First-principles data

AlCu3S4 (space group I-42m, no. 121), uniaxial strain ε = +2.25% along [001]
functional: DFT (r2SCAN)
density of states within about 0.2 eV of the Fermi level: 0.686 states/eV per atom
energy relative to the unstrained cell: 1.407 meV/atom
uniaxial stress, positive in tension: 1.232 GPa

VS2 (space group R-3m, no. 166)
functional: PBEsol+DMFT
remark: not the ground state
largest lasting moment of a d shell in the paramagnet: 0.432 μB
largest instantaneous moment of a d shell: 1.837 μB
mass enhancement of the quasiparticles: 1.433

Sc2CuGa3 (space group P3m1)
functional: hybrid DFT (HSE06)
bulk modulus: 91 GPa

In3Zr (space group I4/mmm, no. 139), (001) in-plane biaxial strain of +1.2%
functional: hybrid DFT (HSE06)
lowest optical phonon at the zone centre (negative if imaginary): 76.23 cm⁻¹

ZnNbF6 (space group P312), at 10 GPa
functional: DFT-PBEsol
density of states within about 0.2 eV of the Fermi level: 1.202 states/eV per atom

Zn2SnCs2Te4 (space group C2/m, no. 12)
functional: DFT-PBEsol
calculated smallest direct gap: 0.869 eV

RhLaH6 (space group R-3m, no. 166)
functional: DFT-PBEsol
remark: doubtful
electron effective mass: 0.53 m_e

VTaSe5 (space group P-1, no. 2)
functional: vdW-DF-C09
volume: 21.6 Å³/atom

anatase TiO2
functional: hybrid DFT (HSE06)
calculated band gap: 3.64 eV
measured: band gap = 3.2 eV (anatase, bulk)

Co2PtFe3 (space group Cmmm, no. 65)
functional: DFT-PBEsol
lowest optical phonon at the zone centre (negative if imaginary): 135.7 cm⁻¹

Zn2Pd2La4BC (space group I4/mmm, no. 139), ε = +2.4% along [100], all other strain components zero
functional: PET-MAD-S 1.6 (machine-learned potential)
remark: without LO-TO splitting
highest zone-center phonon: 753 cm-1

ordered W0.5Mo0.5O3 (space group R3m, no. 160)
functional: DFT (r2SCAN)
calculated band gap: 2.35 eV